Computed values

ωB97X-D3(BJ) run on gaseous CrO2(OH)(OiPr)⁻, doublet, anion of: hydroxo(isopropoxo)dioxochromium finished: center-to-ligand d_min(Cr–O) = 1.587 Å, center-to-ligand d_max(Cr–O) = 1.837 Å, smallest O–Cr–O bond angle = 94 deg, largest angle subtended at Cr by two O atoms = 117 deg